Simulation summary

lanthanum tin oxide (La4Sn2O) in P21/m was studied in r²SCAN, where its Fermi-level DOS projected onto La 5d orbitals (per eV per La atom) equals 0.50, its Fermi-level DOS projected onto La 4f orbitals (per eV per La atom) equals 0.055, its Fermi-level DOS projected onto Sn 5s orbitals (per eV per Sn atom) equals 0.007, its Fermi-level DOS projected onto Sn 5p orbitals (per eV per Sn atom) equals 0.10 and its Fermi-level DOS projected onto O 2p orbitals (per eV per O atom) equals 0.029.
Within r²SCAN, Sr3NbO6 in P21/c is found to have a Fermi-level DOS projected onto Sr 4d orbitals (per eV per Sr atom) of 0.032, a Fermi-level DOS projected onto Nb 4d orbitals (per eV per Nb atom) of 0.013 and a Fermi-level DOS projected onto O 2p orbitals (per eV per O atom) of 0.48.
calcium rhodium zinc germanide (Ca2RhZn3Ge4) in P-4m2 was studied in r²SCAN, where its Fermi-level DOS projected onto Ca 3d orbitals (per eV per Ca atom) equals 0.26, its Fermi-level DOS projected onto Rh 4d orbitals (per eV per Rh atom) equals 0.88, its Fermi-level DOS projected onto Zn 3d orbitals (per eV per Zn atom) equals 0.015, its Fermi-level DOS projected onto Ge 4s orbitals (per eV per Ge atom) equals 0.055 and its Fermi-level DOS projected onto Ge 4p orbitals (per eV per Ge atom) equals 0.37.
the W-Fe-Ni compound WFeNi14 in P4/mmm was studied in r²SCAN, where its Fermi-level DOS projected onto W 5d orbitals (per eV per W atom) equals 0.66, its Fermi-level DOS projected onto Fe 3d orbitals (per eV per Fe atom) equals 0.38 and its Fermi-level DOS projected onto Ni 3d orbitals (per eV per Ni atom) equals 1.10.
Within r²SCAN, tantalum manganese aluminum boride (Ta2Mn5AlB2) in P4/mbm is found to have a Fermi-level DOS projected onto Ta 5d orbitals (per eV per Ta atom) of 0.22, a Fermi-level DOS projected onto Mn 3d orbitals (per eV per Mn atom) of 0.53, a Fermi-level DOS projected onto Al 3p orbitals (per eV per Al atom) of 0.11 and a Fermi-level DOS projected onto B 2p orbitals (per eV per B atom) of 0.082.
the W-Rh-Pt compound W2RhPt in Pmm2 was studied in r²SCAN, where its Fermi-level DOS projected onto W 5d orbitals (per eV per W atom) equals 0.53, its Fermi-level DOS projected onto Rh 4d orbitals (per eV per Rh atom) equals 0.35 and its Fermi-level DOS projected onto Pt 5d orbitals (per eV per Pt atom) equals 0.22.
Within r²SCAN, the Mg-Rh-In compound Mg2RhIn in P4/mmm is found to have a Fermi-level DOS projected onto Rh 4d orbitals (per eV per Rh atom) of 0.40, a Fermi-level DOS projected onto In 5s orbitals (per eV per In atom) of 0.091 and a Fermi-level DOS projected onto In 5p orbitals (per eV per In atom) of 0.43.
Within r²SCAN, the La-Ag-In-Ga compound LaAgInGa2 in I-4m2 is found to have a Fermi-level DOS projected onto Ga 4p orbitals (per eV per Ga atom) of 0.20.
Within r²SCAN, the Y-Pd-Au compound Y4PdAu3 in Pmm2 is found to have a Fermi-level DOS projected onto Y 4d orbitals (per eV per Y atom) of 0.88, a Fermi-level DOS projected onto Pd 4d orbitals (per eV per Pd atom) of 0.074 and a Fermi-level DOS projected onto Au 5d orbitals (per eV per Au atom) of 0.044.
the Mg-Ag compound MgAg5 in Cmmm was studied in r²SCAN, where its Fermi-level DOS projected onto Ag 4d orbitals (per eV per Ag atom) equals 0.036.
Within r2SCAN+rVV10, BaSbSe3 in P21/c is found to have a Fermi-level DOS projected onto Ba 5d orbitals (per eV per Ba atom) of 0.012, a Fermi-level DOS projected onto Sb 5s orbitals (per eV per Sb atom) of 0.036, a Fermi-level DOS projected onto Sb 5p orbitals (per eV per Sb atom) of 0.026 and a Fermi-level DOS projected onto Se 4p orbitals (per eV per Se atom) of 0.062.
Within r2SCAN+rVV10, barium strontium gallium oxide (Ba2SrGaO) in P4/mmm is found to have a Fermi-level DOS projected onto Ba 5d orbitals (per eV per Ba atom) of 0.31, a Fermi-level DOS projected onto Sr 4d orbitals (per eV per Sr atom) of 0.22, a Fermi-level DOS projected onto Ga 4s orbitals (per eV per Ga atom) of 0.009, a Fermi-level DOS projected onto Ga 4p orbitals (per eV per Ga atom) of 0.69 and a Fermi-level DOS projected onto O 2p orbitals (per eV per O atom) of 0.003.
Within r²SCAN, ZnGa3 in P4/mmm is found to have a Fermi-level DOS projected onto Zn 3d orbitals (per eV per Zn atom) of 0.011, a Fermi-level DOS projected onto Ga 4s orbitals (per eV per Ga atom) of 0.12 and a Fermi-level DOS projected onto Ga 4p orbitals (per eV per Ga atom) of 0.31.
the La-Ru-Sn compound La3RuSn in P-1 was studied in r²SCAN, where its Fermi-level DOS projected onto La 5d orbitals (per eV per La atom) equals 0.79, its Fermi-level DOS projected onto La 4f orbitals (per eV per La atom) equals 0.084, its Fermi-level DOS projected onto Ru 4d orbitals (per eV per Ru atom) equals 0.36, its Fermi-level DOS projected onto Sn 5s orbitals (per eV per Sn atom) equals 0.024 and its Fermi-level DOS projected onto Sn 5p orbitals (per eV per Sn atom) equals 0.23.
Within r²SCAN, the Mn-Pd-Au compound MnPd6Au3 in Pbam is found to have a Fermi-level DOS projected onto Mn 3d orbitals (per eV per Mn atom) of 0.075, a Fermi-level DOS projected onto Pd 4d orbitals (per eV per Pd atom) of 0.66 and a Fermi-level DOS projected onto Au 5d orbitals (per eV per Au atom) of 0.15.
Within r²SCAN, SrPd3Te in I4mm is found to have a Fermi-level DOS projected onto Sr 4d orbitals (per eV per Sr atom) of 0.48, a Fermi-level DOS projected onto Pd 4d orbitals (per eV per Pd atom) of 0.58, a Fermi-level DOS projected onto Te 5s orbitals (per eV per Te atom) of 0.088 and a Fermi-level DOS projected onto Te 5p orbitals (per eV per Te atom) of 0.87.